Calculated properties

Within r2SCAN meta-GGA, polar Pca2₁ HfO2 with cation-site fractions of 6.25% Y and 6.25% Nb (no applied stress, one SQS realization with cell contents Hf28Y2Nb2O64) (remark: not checked against measurements) is found to have a Hill bulk modulus of 211 GPa and a Hill shear modulus of 112 GPa.